Simulation summary

Task: estimate the r2SCAN+rVV10 result for the siloxane-bridged (0001) surface of α-quartz SiO$_{2}$, initially bare, after substitution of 2 Cl for each of 1.4 O atoms per nm² (A = 1.44 nm² per surface cell) (remark: a rebuilt layer, which a real surface needn't reach; from a provisional projection).
Answer: Cl-Si ICOHP (avg.), added Cl attached to 1 Si -8.24 eV and mean Cl-Si bond order (ICOBI) for added Cl bonded to 1 Si 0.92